DFT results

Q: What does ωB97M-V//r2SCAN+rVV10 give for the etch step (*O)SiF3 + HF(g) → *OH + SiF4(g) (HF breaking the last Si-O back bond, with a neighbouring group of the surface as the proton's relay; once the site has reacted with 1 HF) on amorphous SiO2 with 4.1 OH per nm² (at a site where one Si atom starts bonded to F at 1.56, F at 1.57, F at 1.57, O at 1.59 Å, 1.45 nm² cell) (remark: not checked against measurements; a better way to the gas may need less; one patch of a glass that a learned potential made; one site of one small amorphous model; the surface is metastable, as it has a lower form)?
A: The product desorption energy is 0.34 eV.

Q: What does rev-vdW-DF2//r2SCAN+rVV10 give for the etch step (*Si)2(*SiH)SiF + HF(g) + HF(g) → (*Si)2SiF2 + *SiH2 + HF(g) (HF breaking the Si-Si dimer bond, with a second HF as the proton's relay) on dimer-reconstructed Si(100)-(2×1) surface with each dimer atom capped by one H (lateral cell area of 1.18 nm²) (remark: not checked against measurements; a better way to the gas may need less; other bonds change too; the product probably lies well above its usual form)?
A: The product desorption energy is 0.29 eV.

Q: What does r2SCAN+rVV10 give for the reaction O-H* + Zr(NMe2)4 → O-Zr(NMe2)3* + HNMe2 (first ligand exchange) on hydroxylated monoclinic HfO2(-111) with 2.3 terminal and 2.3 bridging OH/nm² (1.31 nm² slab cell) (remark: not checked against measurements; includes a rearrangement after desorption)?
A: The desorption energy of the gaseous product is -0.03 eV.

Q: What does r2SCAN+rVV10 give for the etch step (*N)2(*NH)SiF + HF(g) + NH3(g) → (*N)(*NH)SiF2 + *NH + NH3(g) (HF breaking the Si-N back bond (to *N), with NH3 as the proton's relay) on β-Si3N4(0001) with a mixed termination of 6.0 OH nm⁻² and 6.0 NH nm⁻² (periodic slab with a lateral area of 1.50 nm²) (remark: not checked against measurements; a better way to the gas may need less; the surface is metastable, as it has a lower form)?
A: The desorption energy of the gas-phase product is 0.44 eV.

Q: What does RPBE//r2SCAN+rVV10 give for the ligand transfer F* + SiCl4 → Cl* + SiFCl3, which hands Cl to a top Ga atom (originally bonded to 3 F and 2 O) on fluorine-passivated β-Ga2O3(010) with 11.6 fluorine atoms per nm² (lateral cell area of 1.37 nm²) (remark: not checked against measurements; includes a rearrangement after desorption; the ligand ends on another atom; the surface is metastable, as it has a lower form)?
A: The product desorption energy is -1.18 eV.

Q: What does RPBE//r2SCAN+rVV10 give for the reaction Ge2H6(g) + Cl* → GeH3* + GeH3Cl(g) (exchange with a surface group; the two bonds swap partners) at a surface Ge atom next to Ge on Si(001)-(2×1)-Cl surface (2.36 nm² slab cell) (remark: not checked against measurements; includes a rearrangement after desorption)?
A: The desorption energy of the gaseous product is -1.19 eV.